Computed values

Calculations on Li3NiO3 [P42/mnm] with r2SCAN meta-GGA (remark: the magnetic order is undecided) yield a total magnetic moment per atom of 0.0 Bohr magnetons per atom. Calculations on K4CuO4 [I4/m] with r²SCAN+rVV10 (remark: the magnetic order is undecided) yield a total magnetic moment per atom of 0.1 Bohr magnetons per atom. Calculations on TcN [#131] with DFT (PBE) yield a calculated energy gap of 0.0 eV. With r2SCAN meta-GGA, we obtain for Yb<sub>5</sub>Ag<sub>3</sub> [#140] a total magnetic moment per atom of 0.0 Bohr magnetons per atom. Calculations on LuYCl6 [P21/c] with r²SCAN+rVV10 yield a heat of formation of -2.6 eV per atom. With DFT (PBE), we obtain for LiSc<sub>2</sub>Pd [#225] a total magnetic moment per atom of 0.0 Bohr magnetons per atom. With r²SCAN+rVV10, we obtain for KSbSeS [#1] a mean atomic volume of 30 A^3/atom. With r2SCAN meta-GGA, we obtain for wurtzite-stannite Ag<sub>2</sub>HgGeS<sub>4</sub> a mass per unit volume of 5.54 g cm⁻³, an energy relative to the most stable decomposition products of -6 meV per atom and a cohesive energy of 3.03 eV per atom. In the lab, Ag2HgGeS4 (orthorhombic) shows a density of 5.629 g/cm³ (X-ray density). With r²SCAN+U, we obtain for InNbO<sub>4</sub> [#30] a total magnetic moment per atom of 0.0 Bohr magnetons per atom. With r2SCAN meta-GGA, we obtain for Zr<sub>3</sub>Be<sub>5</sub>Zn [#8] a B<sub>0</sub> of 121 GPa. Calculations on Ti<sub>3</sub>AsH [#63] with PBEsol+DMFT at 600 K with a fixed double counting, paramagnetic yield a charge gap of the paramagnetic DMFT solution of 0.0 eV, a m*/m<sub>band</sub> (DMFT) of 1.2, a Sommerfeld constant per formula unit calculated within DMFT of 8.5 mJ/(mol K²), a largest DMFT instantaneous local moment m<sub>inst</sub> along the spin quantisation axis of 1.66 μ_B and a largest PM-state long-lived site magnetic moment along one axis calculated with DMFT of 0.2 μ_B. With r2SCAN meta-GGA, we obtain for LiGd4O2N3 [P3m1] a largest atom-resolved magnetic moment of 6.91 μ_B, a saturation magnetization of 2.21 T and a lowest energy among non-FM spin configurations, referenced to FM of 0.0 meV per magnetic atom.